{"compound": "YFe2Al2", "space_group": "I4/mmm", "method": "r2SCAN", "atomic volume [Å³ per atom]": 17.2}
{"compound": "KNbB2O6", "space_group": "Cm", "method": "r2SCAN+rVV10", "heat of formation [eV/atom]": -2.71}